Calculated properties

DFT-r2SCAN gives Sr₃Ga₉Al₂ (space group No. 71) an interband ε2 (3 eV) of 16 and an interband ε2 (5 eV) of 4.8.

DFT-r2SCAN predicts that Mn₃Ir (space group No. 59) has a shear modulus of 60.5 GPa, a Young's modulus of 158 GPa, a Poisson ratio of 0.30, a density of 10.5 g/cm³, a hydrostatic bulk modulus of 134 GPa and a universal anisotropy index of 0.50. In experiments on Mn3Ir (L12 (AuCu3 type), Pm-3m), the density is 11070 kg/m³, or 11.07 g/cm³.

DFT-r2SCAN predicts that HfRhAuZn (space group I-4m2) has an absorption of a small sphere in water (400 to 700 nm) of 12 μm²/μm³ and an absorption of a small sphere in water (700 to 1350 nm) of 3.8 μm²/μm³.

DFT-r2SCAN predicts that AgZn₃(CO₃)₄ (space group No. 5) has a mean Bader charge (Ag) of 1.05 e, a mean Bader charge (Zn) of 1.48 e, a mean Bader charge (C) of 2.39 e and a mean Bader charge (O) of -1.25 e.